Simulation summary

We ran r2SCAN-D4//ωB97X-D3(BJ) on the product-complex minimum on the gas-phase potential energy surface for the protolysis InF$_{3}$ + PH$_{3}$ → In(PH$_{2}$)F$_{2}$ + HF (in the singlet electronic state) (remark: not checked against measurements) and found that its relative enthalpy ΔH at 298 K (isolated reactants taken as zero) is -98.2 kJ/mol.

When the reactant complex of the gas-phase ligand exchange Ru(MeCp)2 + Al(CH3)3 → Ru(MeCp)(CH3) + Al(MeCp)(CH3)2 (in the singlet electronic state) is calculated with PW6B95-D3(BJ)//ωB97X-D3(BJ) (remark: not checked against measurements), the relative enthalpy ΔH at 298 K (isolated reactants taken as zero) is -33.4 kJ/mol.